First-principles data

Sc4TeS2 in Pnma, no spin | r2SCAN | E_form -1.59 eV per atom
Cs1 Gd1 S4 Si1 in P2_12_12_1, (001) face | r2SCAN | E_surf 0.16 J m-2
HfTi2O6 in Pbcn | HSE06 | calculated minimum vertical gap between the valence and conduction bands 4.87 eV | calculated band gap including spin-orbit coupling 4.86 eV
Au3 Ca7 in Pbca, (010) face | r2SCAN | work function φ 2.67 eV
Mg4Ti5SiO16 in Cm, (101) surface | r2SCAN | E_surf 1.13 J m-2
wulfenite (PbMoO4) | r2SCAN+rVV10 | elastic shear modulus 28 GPa | Young's modulus E 75 GPa [experiment: shear modulus = 25 GPa (wulfenite, single crystal, 298 K, isotropic average), Young's modulus = 66 GPa]
Ag2ZnSnS4 in I-42m, (112) surface | r2SCAN | E_surf 0.49 J m-2
KNaS3 in Cmc21, P on S's site | r2SCAN+rVV10, against HSE06's band edges | deepest defect level measured from the nearest band edge 0.49 eV | defect donor level below the conduction band edge 1.85 eV | EA − EV of the dopant 1.98 eV